Calculated properties

formula, symmetry, system, theory, remark, substitution energy [eV]
Ga4Al3As4Sb3, P1, "Sn substituting for As (site 3 of 4), 1 in 8", PET-MAD-S 1.6+D3(BJ) (machine-learned potential), -, 1.55
FeScC₂, P4/nmm, "Mo atom occupying a Fe lattice site (Mo_{Fe}), 1/8 substitution", DFT-r2SCAN, doubtful: it includes the strain energy of another functional's geometry, 1.43
In₃Pt₂, P3̄m1, "Ru atom occupying an In lattice site (Ru_{In}) (6-fold site), 1/18 substitution", DFT-PBEsol, -, 2.63
CdHg2ZnTe4, P-42m, "Mg substituting for Zn, 1 in 4", DFT-r2SCAN, -, -1.00
Mg2RhGa, P63/mmc, "Pb substituting for Ga, 1 in 8", PET-MAD-S 1.6 (machine-learned potential), -, 0.92
chalcopyrite SnCdAs₂, -, "Pb atom occupying a Sn lattice site (Pb_{Sn}), 1/8 substitution", DFT-r2SCAN, -, 0.55
Ba2CaAl2As4, P-1, "Sn substituting for Al, 1 in 8", DFT-PBEsol, doubtful, 1.19
Au₇K₄Ge₂, R3̄m, "Al atom occupying a Ge lattice site (Al_{Ge}), 1/4 substitution", DFT-r2SCAN, -, -0.19
ZnFeLa₂C, P4/mmm, "In atom occupying a Zn lattice site (In_{Zn}), 1/6 substitution", DFT-HSE06, doubtful: it includes the strain energy of another functional's geometry, -5.92
ReTl₂Cl₆, Fm3̄m, "Zn atom occupying a Tl lattice site (Zn_{Tl}), 1/8 substitution", MACE-MPA-0 (machine-learned potential), not the ground state; doubtful: the cell's symmetry or starting geometry may have kept it from a lower structure, 2.25
Sr3TiFe2O9, P-3m1, "Ru substituting for Fe, 1 in 6", DFT-PBEsol, -, 0.93
D022 Al₃V, I4/mmm, "Ir atom occupying a vanadium lattice site (Ir_{V}), 1/9 substitution", SOGGA11, -, -0.34